First-principles data

| Crystal | Symmetry | Case | Functional | Remark | Result |
|---|---|---|---|---|---|
| Pt5InAl4 | P4/mmm | - | r2SCAN meta-GGA | - | density of states within about 0.2 eV of the Fermi level 0.276 states/eV per atom |
| Mn2SnGe | I4mm | - | HISS | doubtful: the run may have ended in a false, metastable or unconverged electronic or spin state | density of states within about 0.2 eV of the Fermi level 0.252 states/eV per atom; mean Fermi velocity 3.218 10⁵ m/s |
| LuAu2 | P6/mmm | under uniaxial strain of +2.4% in the [0001] direction | OFR2 | - | density of states within about 0.2 eV of the Fermi level 0.581 states/eV per atom; mean Fermi velocity 6.011 10⁵ m/s; uniaxial stress, positive in tension 2.493 GPa |
| RhCo7 | P-6m2 | - | DFT (PBEsol) | - | density of states within about 0.2 eV of the Fermi level 0.947 states/eV per atom; spin polarisation near the Fermi level -41.61 %; largest spin moment on one atom 1.751 μB |
| Hf5Ta | P-62m | - | HSE06 hybrid DFT | - | density of states within about 0.2 eV of the Fermi level 0.839 states/eV per atom |
| Ni3Au2CuSn2 | Pm | under uniaxial strain of +2.4% in the [100] direction | r2SCAN+SOC | - | density of states within about 0.2 eV of the Fermi level 0.541 states/eV per atom |
| TaTi | P4/nmm | (100) plane strained biaxially by +3% | DFT (PBEsol) | - | density of states within about 0.2 eV of the Fermi level 1.879 states/eV per atom; mean Fermi velocity 3.147 10⁵ m/s; energy relative to the unstrained cell 15.67 meV/atom; mean in-plane stress, positive in tension 4.494 GPa |
| Cu4In2Sn | R-3m | on the lattice of Au4In2Sn | r2SCAN meta-GGA | doubtful | density of states within about 0.2 eV of the Fermi level 0.348 states/eV per atom |
| PtTi4Al5 | P4/m | +2.4% uniaxial strain along [001], other dimensions held | DFT (PBEsol) | - | density of states within about 0.2 eV of the Fermi level 0.613 states/eV per atom; energy relative to the unstrained cell 4.106 meV/atom; uniaxial stress, positive in tension 3.619 GPa |
| In4N2AsSb | Pmm2 | - | HSE06 hybrid DFT | - | density of states within about 0.2 eV of the Fermi level 0.106 states/eV per atom |
| SrMgLiSi2 | P42/mmc | - | DFT-LDA | - | density of states within about 0.2 eV of the Fermi level 0.243 states/eV per atom |
| YCuPb | P63/mmc | - | HSE06 hybrid DFT | - | density of states within about 0.2 eV of the Fermi level 0.205 states/eV per atom |
| Sc4Au3Cu | P4/mmm | - | DFT-LDA | - | density of states within about 0.2 eV of the Fermi level 0.790 states/eV per atom |
| CaFeIrGe2 | I-4m2 | -0.75% biaxial strain in the (100) plane | r2SCAN meta-GGA | - | density of states within about 0.2 eV of the Fermi level 0.532 states/eV per atom; spin polarisation near the Fermi level -11.12 %; largest spin moment on one atom 2.759 μB; energy relative to the unstrained cell 1.188 meV/atom; mean in-plane stress, positive in tension -1.432 GPa |
| Ca2MgAg4Cd3 | P-4m2 | - | DFT (PBEsol) | - | density of states within about 0.2 eV of the Fermi level 0.426 states/eV per atom |
| NiAl2Cu3 | Pmmm | - | rMS-RPBEl | - | density of states within about 0.2 eV of the Fermi level 0.292 states/eV per atom |
| Zr4FeNiSb2 | Pm | - | r2SCAN meta-GGA | - | density of states within about 0.2 eV of the Fermi level 0.709 states/eV per atom |
| Co4Ni | Immm | - | DFT (PBEsol) | - | density of states within about 0.2 eV of the Fermi level 1.101 states/eV per atom; spin polarisation near the Fermi level -72.64 %; largest spin moment on one atom 1.626 μB |
| TiTeSe2 | Pm | - | r2SCAN+D3(BJ) | doubtful: the average over energy may be far from the value at the Fermi level itself, and can even change the other way | density of states within about 0.2 eV of the Fermi level 0.166 states/eV per atom |
| Nb2S3Te | - | nanosheet, +0.8% uniaxial strain along the shortest lattice vector | DFT (PBEsol) | - | density of states within about 0.2 eV of the Fermi level 0.812 states/eV per atom; energy relative to the unstrained cell 0.415 meV/atom; uniaxial stress, positive in tension 0.464 N/m |
| Gd2Fe2O3Se2 | I4/mmm | - | r2SCAN meta-GGA | - | density of states within about 0.2 eV of the Fermi level 0.233 states/eV per atom; spin polarisation near the Fermi level -99.86 %; largest spin moment on one atom 6.866 μB |
| ZrNbN | P4/nmm | - | DFT-LDA | - | density of states within about 0.2 eV of the Fermi level 0.480 states/eV per atom |
| GdPdGa | P-62m | - | r2SCAN meta-GGA | - | density of states within about 0.2 eV of the Fermi level 0.638 states/eV per atom; spin polarisation near the Fermi level -0.07 %; largest spin moment on one atom 7.156 μB |
| V5RhIn2 | P-4m2 | - | DFT-LDA | - | density of states within about 0.2 eV of the Fermi level 0.771 states/eV per atom |
| TaTi2SiC4 | P3m1 | -1.5% biaxial strain in the (10-10) plane | AM05 | - | density of states within about 0.2 eV of the Fermi level 0.283 states/eV per atom |
| Ti5WCo4 | P4/mmm | - | vdW-DF3-opt1 | - | density of states within about 0.2 eV of the Fermi level 1.039 states/eV per atom |
| PtAgNi2Al4 | Amm2 | - | DFT (PBEsol) | - | density of states within about 0.2 eV of the Fermi level 0.317 states/eV per atom |
| α-MoB2 | P6/mmm | -1.5% biaxial strain in the (11-20) plane | DFT (PBEsol) | - | density of states within about 0.2 eV of the Fermi level 0.470 states/eV per atom; mean Fermi velocity 6.724 10⁵ m/s; energy relative to the unstrained cell 8.047 meV/atom; mean in-plane stress, positive in tension -10.20 GPa |
| L10 AuCu | P4/mmm | (100) plane strained biaxially by -1.5% | DFT (PBEsol) | - | density of states within about 0.2 eV of the Fermi level 0.297 states/eV per atom; mean Fermi velocity 10.98 10⁵ m/s; energy relative to the unstrained cell 4.308 meV/atom; mean in-plane stress, positive in tension -2.259 GPa |
| Ta5C3Sb2 | R-3m | - | r2SCAN+SOC | - | density of states within about 0.2 eV of the Fermi level 0.497 states/eV per atom |
| Au | Fm-3m | +0.75% biaxial strain in the (111) plane | r2SCAN meta-GGA | - | density of states within about 0.2 eV of the Fermi level 0.271 states/eV per atom; mean Fermi velocity 14.25 10⁵ m/s; mean in-plane stress, positive in tension 0.303 GPa |
| MoNbCo2Si4 | P-4m2 | - | HSE06 hybrid DFT | - | density of states within about 0.2 eV of the Fermi level 0.529 states/eV per atom |